Relaxed structures from a DFT study of Al on Si's site next to B on C's site in SiC (P63mc); 4H polytype

They can include metastable forms, forms that only their symmetry keeps from distorting, and reference structures, such as a clean host or a free molecule. Many lattices were held, and may come from another functional. Learned potentials proposed many of the starting structures, and made any amorphous part.

A supercell with the defect (1 Al, 1 B, 47 C and 47 Si atoms, charge +4), relaxed in r2SCAN:
96
Lattice="9.2337 5.3311 0 -9.2337 5.3311 0 0 5.3311 10.0772" pbc="T T T"
Al 6.15 5.337 0.738
C -1.532 2.652 1.871
C 1.537 2.664 1.884
C -6.147 5.332 1.882
C -3.078 5.332 1.891
C -0.007 5.323 1.882
C 3.085 5.339 1.871
C -4.597 7.997 1.871
C -1.558 7.998 1.871
C 1.541 7.994 1.885
C 4.612 7.986 1.874
C -0.005 10.674 1.863
Si 0.012 1.781 2.53
Si 1.515 4.429 2.525
Si -4.614 4.47 2.532
Si -1.544 4.468 2.533
Si -6.177 7.098 2.526
Si -3.078 7.094 2.538
Si 0.02 7.097 2.526
Si 3.068 7.112 2.533
Si 1.558 9.762 2.524
Si 4.434 4.339 2.608
Si 6.157 7.31 2.606
Si -1.347 9.667 2.609
C -1.543 4.441 4.436
C 1.541 4.444 4.41
C -6.153 7.11 4.41
C -3.078 7.098 4.439
C -0.003 7.109 4.409
C 3.074 7.109 4.415
C 6.156 7.106 4.422
C -4.618 9.773 4.421
C -1.536 9.774 4.421
C 1.537 9.775 4.408
C 4.621 9.772 4.436
C 0.005 12.44 4.413
Si -3.078 5.325 5.041
Si 0.008 5.335 5.033
Si -7.69 8.001 5.041
Si -4.62 7.981 5.047
Si -1.536 7.979 5.047
Si 1.534 8.001 5.04
Si 4.594 7.995 5.046
Si 7.718 7.994 5.046
Si -3.079 10.661 5.042
Si 3.069 10.667 5.032
Si 3.059 5.346 5.053
Si 0.02 10.678 5.054
C 0.013 5.328 6.923
C -4.621 8.01 6.927
C -1.537 8.01 6.926
C 1.537 7.997 6.922
C 4.607 7.986 6.926
C -6.156 10.661 6.928
C -3.078 10.661 6.914
C -0.001 10.662 6.93
C 3.063 10.659 6.922
C -1.53 13.317 6.925
C 1.539 13.328 6.922
C 6.154 10.662 7.065
Si -1.459 6.265 7.516
Si 6.155 8.795 7.514
Si 4.533 11.596 7.517
Si 1.549 6.227 7.556
Si -6.17 8.894 7.557
Si -3.08 8.897 7.552
Si 0.011 8.893 7.556
Si 3.063 8.881 7.551
Si -4.621 11.538 7.556
Si -1.538 11.538 7.556
Si 1.527 11.559 7.557
Si 0.012 14.212 7.551
B 6.157 10.658 8.818
C -1.645 6.158 9.444
C 1.52 6.214 9.449
C -3.079 8.904 9.442
C -0.017 8.871 9.449
C 3.063 8.878 9.442
C 6.156 9.012 9.445
C 4.719 11.491 9.445
C -4.61 11.573 9.449
C -1.546 11.572 9.449
C 0.013 14.208 9.441
C -6.142 8.873 9.45
C 1.556 11.545 9.452
Si -4.589 8.003 10.045
Si -1.568 8.001 10.043
Si 4.601 8.022 10.042
Si 3.088 10.634 10.045
Si -1.522 13.353 10.042
Si -0.011 15.966 10.041
Si 1.525 7.988 10.07
Si -6.153 10.663 10.064
Si -3.078 10.679 10.071
Si -0.002 10.66 10.064
Si 1.553 13.319 10.07

A supercell with the defect (1 Al, 1 B, 47 C and 47 Si atoms, charge +4), relaxed in HSE06:
96
Lattice="9.2337 5.3311 0 -9.2337 5.3311 0 0 5.3311 10.0772" pbc="T T T"
Al 6.149 5.338 0.731
C -1.534 2.649 1.872
C 1.537 2.664 1.884
C -6.147 5.332 1.882
C -3.078 5.333 1.892
C -0.007 5.323 1.882
C 3.088 5.339 1.871
C -4.595 8 1.871
C -1.559 8 1.872
C 1.541 7.994 1.884
C 4.613 7.983 1.875
C -0.008 10.674 1.863
Si 0.011 1.781 2.53
Si 1.515 4.429 2.524
Si -4.615 4.469 2.531
Si -1.543 4.466 2.532
Si -6.176 7.098 2.524
Si -3.077 7.094 2.539
Si 0.019 7.097 2.524
Si 3.068 7.112 2.533
Si 1.559 9.763 2.522
Si 4.424 4.334 2.615
Si 6.156 7.32 2.614
Si -1.338 9.662 2.617
C -1.544 4.44 4.436
C 1.542 4.444 4.409
C -6.152 7.11 4.409
C -3.078 7.098 4.441
C -0.003 7.109 4.408
C 3.074 7.108 4.415
C 6.156 7.106 4.426
C -4.618 9.774 4.425
C -1.536 9.774 4.424
C 1.536 9.774 4.407
C 4.621 9.772 4.436
C 0.005 12.439 4.413
Si -3.078 5.324 5.043
Si 0.009 5.334 5.032
Si -7.69 8.001 5.04
Si -4.621 7.98 5.048
Si -1.535 7.979 5.048
Si 1.534 8.001 5.039
Si 4.592 7.995 5.047
Si 7.719 7.994 5.047
Si -3.079 10.661 5.043
Si 3.068 10.666 5.03
Si 3.058 5.346 5.054
Si 0.02 10.678 5.055
C 0.014 5.327 6.922
C -4.621 8.01 6.927
C -1.537 8.011 6.926
C 1.537 7.997 6.921
C 4.606 7.986 6.927
C -6.156 10.662 6.93
C -3.078 10.662 6.915
C -0.001 10.662 6.931
C 3.062 10.659 6.921
C -1.529 13.317 6.926
C 1.54 13.327 6.922
C 6.154 10.662 7.066
Si -1.458 6.265 7.513
Si 6.155 8.794 7.511
Si 4.532 11.596 7.514
Si 1.549 6.228 7.557
Si -6.17 8.894 7.558
Si -3.08 8.897 7.553
Si 0.011 8.893 7.557
Si 3.062 8.882 7.551
Si -4.621 11.538 7.557
Si -1.537 11.538 7.558
Si 1.527 11.559 7.558
Si 0.012 14.212 7.551
B 6.158 10.658 8.816
C -1.651 6.155 9.439
C 1.519 6.214 9.45
C -3.079 8.905 9.443
C -0.018 8.87 9.45
C 3.063 8.878 9.442
C 6.156 9.018 9.441
C 4.724 11.488 9.441
C -4.61 11.575 9.45
C 0.014 14.208 9.441
C -6.14 8.872 9.451
C 1.558 11.545 9.452
C -1.547 11.574 9.451
Si -4.587 8 10.044
Si -1.57 7.998 10.042
Si 4.603 8.025 10.041
Si 3.091 10.635 10.043
Si 9.22 10.635 10.039
Si -1.524 13.356 10.041
Si 1.525 7.988 10.069
Si -6.153 10.663 10.064
Si -3.078 10.68 10.072
Si -0.002 10.66 10.064
Si 1.553 13.32 10.069

A supercell with the defect (1 Al, 1 B, 47 C and 47 Si atoms, charge +4), relaxed in PBEsol:
96
Lattice="9.2337 5.3311 0 -9.2337 5.3311 0 0 5.3311 10.0772" pbc="T T T"
Al 6.149 5.337 0.761
C -1.531 2.65 1.87
C 1.54 2.666 1.883
C -6.146 5.332 1.882
C -3.078 5.329 1.891
C -0.007 5.323 1.882
C 3.086 5.341 1.87
C -4.593 7.996 1.869
C -1.561 7.997 1.87
C 1.538 7.995 1.884
C 4.611 7.984 1.874
C -0.006 10.677 1.859
Si 0.014 1.782 2.53
Si 1.518 4.43 2.524
Si -4.614 4.466 2.533
Si -1.544 4.464 2.534
Si -6.174 7.1 2.525
Si -3.078 7.09 2.541
Si 0.016 7.099 2.524
Si 3.066 7.113 2.533
Si 1.554 9.764 2.522
Si 4.438 4.341 2.61
Si 6.157 7.306 2.609
Si -1.351 9.67 2.611
C -1.544 4.44 4.437
C 1.543 4.445 4.409
C -6.151 7.111 4.409
C -3.078 7.097 4.441
C -0.004 7.11 4.408
C 3.073 7.109 4.415
C 6.156 7.105 4.427
C -4.617 9.775 4.426
C -1.537 9.775 4.425
C 1.535 9.775 4.406
C 4.622 9.772 4.436
C 0.006 12.44 4.413
Si 0.008 5.335 5.031
Si -7.689 8.002 5.04
Si -4.62 7.981 5.048
Si -1.536 7.98 5.048
Si 1.533 8.002 5.038
Si 4.593 7.995 5.047
Si 7.719 7.994 5.046
Si -3.079 10.661 5.048
Si 3.069 10.666 5.03
Si -3.078 5.324 5.05
Si 3.059 5.346 5.054
Si 0.02 10.679 5.055
C 0.015 5.327 6.922
C -4.621 8.012 6.928
C -1.538 8.013 6.927
C 1.536 7.997 6.921
C 4.604 7.985 6.927
C -6.156 10.661 6.93
C -3.078 10.662 6.918
C -0.002 10.662 6.931
C 3.061 10.658 6.921
C -1.528 13.316 6.927
C 1.54 13.327 6.922
C 6.154 10.662 7.064
Si -1.459 6.265 7.514
Si 6.154 8.795 7.512
Si 4.532 11.595 7.515
Si 1.549 6.228 7.556
Si -6.17 8.894 7.558
Si -3.08 8.897 7.555
Si 0.011 8.893 7.558
Si 3.062 8.881 7.551
Si -4.621 11.538 7.558
Si -1.538 11.538 7.559
Si 1.527 11.559 7.558
Si 0.013 14.212 7.551
B 6.158 10.658 8.828
C -1.657 6.151 9.443
C 1.519 6.214 9.449
C -3.079 8.904 9.444
C -0.018 8.869 9.45
C 3.063 8.878 9.442
C 6.156 9.025 9.445
C 4.731 11.484 9.446
C 0.013 14.208 9.44
C -6.14 8.871 9.451
C 1.558 11.544 9.453
C -4.61 11.575 9.451
C -1.547 11.574 9.451
Si -4.587 7.996 10.044
Si -1.57 7.994 10.041
Si 4.606 8.026 10.04
Si 3.094 10.636 10.043
Si 9.217 10.637 10.037
Si -1.527 13.357 10.041
Si 1.526 7.988 10.069
Si -6.153 10.663 10.064
Si -3.078 10.678 10.073
Si -0.003 10.66 10.064
Si 1.552 13.32 10.069

A supercell with the defect (1 Al, 1 B, 47 C and 47 Si atoms, charge +4), relaxed in RPBE:
96
Lattice="9.2337 5.3311 0 -9.2337 5.3311 0 0 5.3311 10.0772" pbc="T T T"
Al 6.149 5.337 0.766
C -1.531 2.649 1.87
C 1.54 2.666 1.883
C -6.146 5.332 1.882
C -3.078 5.329 1.891
C -0.007 5.323 1.882
C 3.088 5.342 1.87
C -4.592 7.997 1.869
C -1.563 7.998 1.869
C 1.538 7.995 1.883
C 4.611 7.982 1.873
C -0.008 10.678 1.859
Si 0.013 1.782 2.53
Si 1.519 4.43 2.524
Si -4.613 4.466 2.533
Si -1.544 4.463 2.534
Si -6.174 7.101 2.525
Si -3.078 7.091 2.54
Si 0.016 7.1 2.524
Si 3.067 7.113 2.533
Si 1.554 9.764 2.523
Si 4.444 4.344 2.608
Si 6.157 7.299 2.606
Si -1.358 9.673 2.609
C -1.544 4.439 4.436
C 1.543 4.445 4.409
C -6.151 7.111 4.408
C -3.078 7.097 4.44
C -0.004 7.11 4.408
C 3.073 7.109 4.415
C 6.156 7.103 4.426
C -4.616 9.775 4.425
C -1.538 9.776 4.424
C 1.535 9.775 4.406
C 4.622 9.771 4.436
C 0.006 12.44 4.412
Si -3.078 5.324 5.048
Si 0.008 5.335 5.031
Si -7.689 8.002 5.039
Si -4.62 7.981 5.047
Si -1.537 7.98 5.047
Si 1.533 8.002 5.038
Si 4.594 7.995 5.046
Si 7.718 7.993 5.045
Si -3.079 10.661 5.047
Si 3.069 10.666 5.03
Si 3.06 5.346 5.053
Si 0.019 10.679 5.054
C 0.015 5.327 6.922
C -4.621 8.012 6.928
C -1.538 8.013 6.927
C 1.536 7.997 6.921
C 4.605 7.985 6.927
C -6.155 10.661 6.929
C -3.078 10.662 6.918
C -0.002 10.662 6.931
C 3.061 10.658 6.921
C -1.528 13.316 6.926
C 1.54 13.327 6.922
C 6.154 10.662 7.06
Si -1.46 6.265 7.514
Si 6.155 8.796 7.513
Si 4.534 11.595 7.516
Si 1.549 6.228 7.556
Si -6.17 8.894 7.558
Si -3.08 8.897 7.555
Si 0.011 8.893 7.557
Si 3.062 8.881 7.551
Si -4.621 11.539 7.558
Si -1.538 11.538 7.559
Si 1.527 11.559 7.558
Si 0.013 14.212 7.551
B 6.158 10.658 8.832
C -1.653 6.153 9.445
C 1.519 6.214 9.449
C -3.079 8.904 9.443
C -0.018 8.869 9.449
C 3.063 8.877 9.441
C 6.156 9.021 9.447
C 4.727 11.486 9.448
C 0.013 14.208 9.44
C -6.14 8.872 9.451
C 1.558 11.544 9.452
C -4.61 11.575 9.45
C -1.547 11.574 9.451
Si -4.587 7.997 10.044
Si -1.57 7.995 10.041
Si 4.605 8.026 10.04
Si 3.093 10.636 10.043
Si 9.217 10.636 10.038
Si -1.527 13.356 10.041
Si 1.526 7.988 10.068
Si -6.153 10.663 10.064
Si -3.078 10.679 10.072
Si -0.003 10.66 10.064
Si 1.552 13.32 10.069
